DFT results

We ran r2SCAN on monoclinic CoIr3Pt8 [C2/m] and found that its DOS within ~0.4 eV of EF is 1.147 states/eV per atom, its spin polarization ratio near the Fermi energy is -2.10 % and its maximum local spin moment is 2.296 μB.
When Mg3La3Cu2AuZn3 [Imm2] is calculated with LDA, the DOS within ~0.4 eV of EF is 0.562 states/eV per atom.